Computed values

Formula; Symmetry; Functional; Result
Tb2Ir2CuAl; C2/m, No. 12; r2SCAN; "decomposition energy (negative if stable) 44 meV atom⁻¹; density of states at the Fermi level 0.43 per eV per atom"
Fe2(PO4)F3; Ima2, No. 46; PBE; decomposition energy (negative if stable) 34 meV atom⁻¹
Cd(OH)Cl·4H2O; P1, No. 1; r2SCAN+rVV10; decomposition energy (negative if stable) 33 meV atom⁻¹
Mn2O(CN2); C2, No. 5; r2SCAN; decomposition energy (negative if stable) 67 meV atom⁻¹
chromium antimonate; I4_1md, No. 109; r2SCAN+U; decomposition energy (negative if stable) -120 meV atom⁻¹
LiFeTiO4; Cm, No. 8; r2SCAN+U; decomposition energy (negative if stable) 35 meV atom⁻¹
Cd2(CN2)F2; P2/m, No. 10; r2SCAN; decomposition energy (negative if stable) 47 meV atom⁻¹
MnPtO4; Fdd2, No. 43; r2SCAN; decomposition energy (negative if stable) 15 meV atom⁻¹
Pd2AgZn; P4/mmm, No. 123; r2SCAN; decomposition energy (negative if stable) -18 meV atom⁻¹
Rb6La2I7Br5; P1, No. 1; r2SCAN+rVV10; decomposition energy (negative if stable) 41 meV atom⁻¹
Th6ZnGe2; I4/mcm, No. 140; r2SCAN; decomposition energy (negative if stable) 25 meV atom⁻¹
rubidium manganese bromide; Cmcm, No. 63; r2SCAN+U; decomposition energy (negative if stable) 24 meV atom⁻¹
Ca2Re2Si2B; I4/mmm; r2SCAN; decomposition energy (negative if stable) 78 meV atom⁻¹
Cs2NiO3; P-1, No. 2; r2SCAN+U; decomposition energy (negative if stable) 52 meV atom⁻¹
TlReO4; I41/amd; r2SCAN; decomposition energy (negative if stable) 32 meV atom⁻¹
LiIrPtGa4; P4/mmm, No. 123; r2SCAN; "decomposition energy (negative if stable) 26 meV atom⁻¹; density of states at the Fermi level 0.37 per eV per atom"